DFT results

Ca2TeF2 (P-3m1) (-0.5% (11-20) biaxial strain) was studied in GGA-PBEsol, where its calculated smallest direct gap equals 1.473 eV.

BaZrGeO5 (C2/c) was studied in GGA-PBEsol, where its median energy of the optical transitions equals 8.811 eV.

Mg3HgZnS5 (R3m) was studied in DFT-LDA (remark: doubtful: it includes the strain energy of another functional's geometry), where its energy of formation equals -1.22 eV/atom.

Within GGA-PBEsol, HfZrPd6 (P4/mmm) is found to have an energy of formation of -0.86 eV/atom.

CsDyO2 (R-3m) was studied in PBEsol+SOC, where its largest spin moment on one atom equals 4.728 μB.

Within HISS+SOC, ScPt5Sb (P4/mmm) (ε_[100] = +2.4%, uniaxial) is found to have a volume of 17.1 Å³/atom.

Within rev-vdW-DF2, MnN2Se2 (C2/m) (parallel (FM) spin order) is found to have a lattice constant a of 5.936 Å, a lattice constant b of 3.422 Å, a lattice constant c of 10.06 Å, a density of 3.925 g/cm³ and a mean distance to the nearest neighbour of 1.918 Å.

Within vdW-DF2, LaNiCd (P-62m) is found to have a density of states within about 0.2 eV of the Fermi level of 0.826 states/eV per atom.

Mg4Pt2Ag (R-3m) was studied in HSE03, where its density of states within about 0.2 eV of the Fermi level equals 0.297 states/eV per atom.

Within EAM (force field), Fe2Pd3Ni3 (Pm) (remark: without LO-TO splitting) is found to have a top optical phonon of 270 cm-1.

BaSrSc2F10 (C2) was studied in GGA-PBEsol (remark: doubtful), where its mean electron mass equals 6.16 m_e.

Within r²SCAN, NiCuIn2 (P-6m2) (remark: doubtful) is found to have a mean Fermi velocity of 5.553 10⁵ m/s.